PET-MAD-S 1.6 (machine-learned potential) run on Ag3Au (0001) surface (space group P6_3/mmc, no. 194), 7.1 Å thick finished: surface energy per unit area = 0.91 J m-2
RPBE run on Li2PtF6 (lithium hexafluoroplatinate(IV)) (space group P4_2/mnm, no. 136), (0 0 1) face, 18.3 Å thick (remark: doubtful: it includes the strain energy of another functional's geometry) finished: surface energy per unit area = 0.17 J m-2
r2SCAN run on B3 magnesium oxide (1 1 0) surface, 11.4 Å thick finished: surface energy per unit area = 1.54 J m-2; vs observed: MgO (Fm-3m): surface energy = 1.2 J/m² (298 K)
r²SCAN+rVV10 run on Hf4CN (0 1 0) surface (space group Cmmm, no. 65), 15.2 Å thick (remark: doubtful: it includes the strain energy of another functional's geometry) finished: surface energy per unit area = 2.57 J m-2
LDA run on zincblende gallium phosphide (1 1 0) surface, 9.6 Å thick finished: surface energy per unit area = 1.02 J m-2; vs observed: surface energy = 1.9 J/m² (zinc-blende, (110) face)
r2SCAN run on Al2InGa3Sb6 (space group P31m), (10-10) surface, 19.7 Å film finished: surface energy per unit area = 0.52 J m-2
PBEsol run on CaGe2 (calcium digermanide) (space group P-3m1, no. 164), (11-20) face, 18.3 Å thick (remark: doubtful: it includes the strain energy of another functional's geometry) finished: surface energy per unit area = 0.81 J m-2
PBEsol run on YAlO3 (space group R-3c), (11-20) surface, 5.3 Å film finished: surface energy per unit area = 1.33 J m-2